Simulation summary

We ran HSE06 on r2SCAN+rVV10 geometries on B3 (zinc blende) Al0.67Sc0.33N substitutionally doped with 2.08 cation% Hf and 2.08 anion% C (relaxed lattice parameters and positions (zero stress), one Al31Sc16HfCN47 SQS, no configurational averaging) (remark: not checked against measurements) and found that its E_VBM − E_VBM(wurtzite), aligned at the anions is 0.08 eV and its shift of the conduction band minimum from its wurtzite-phase value, referenced to the anions is -0.65 eV.
When sphalerite-type GaN with Li and Si occupying 8.33% and 16.7% of the cation sublattice, respectively (relaxed lattice parameters and positions (zero stress), one Ga36Si8Li4N48 SQS, no configurational averaging) is calculated with HSE06 on r2SCAN+rVV10 geometries (remark: not checked against measurements), the E_VBM − E_VBM(wurtzite), aligned at the anions is 0.44 eV and the shift of the conduction band minimum from its wurtzite-phase value, referenced to the anions is -0.18 eV.
When rock salt AlN with Ga on 8.33% of the cation sites and Y on 8.33% of the cation sites (stress-free, one quasi-random Al40Ga4Y4N48 cell) is calculated with HSE06 on r2SCAN+rVV10 geometries (remark: not checked against measurements), the E_VBM − E_VBM(wurtzite), aligned at the anions is 0.60 eV and the shift of the conduction band minimum from its wurtzite-phase value, referenced to the anions is 0.15 eV.
When layered hexagonal (held flat) GaN with Sr on 4.17% of the cation sites and Ge on 4.17% of the cation sites (stress-free, one quasi-random Ga44Sr2Ge2N48 cell) is calculated with HSE06 on r2SCAN+rVV10 geometries (remark: not checked against measurements), the E_VBM − E_VBM(wurtzite), aligned at the anions is 0.29 eV and the shift of the conduction band minimum from its wurtzite-phase value, referenced to the anions is -0.12 eV.